Q: What does rev-vdW-DF2 give for bare θ-TaN(0001), ending in Ta?
A: The εd (surface-layer Ta, EF = 0) is 1.27 eV.

Task: estimate the r2SCAN+rVV10 result for Ta(110) with In in a quarter of its top layer (remark: the added element's arrangement is assumed).
Answer: εd (surface-layer Ta, EF = 0) 1.18 eV

Q: What does r2SCAN+rVV10 give for one layer of pseudomorphic Ta on W(110) (remark: the added element's arrangement is assumed)?
A: The εd (surface-layer Ta, EF = 0) is 1.08 eV.